DFT results

HSE06 gives a (010)-oriented surface of Bi2S2Se (Immm) (8.3 Å thin film) an electron affinity (EA) of 4.39 eV.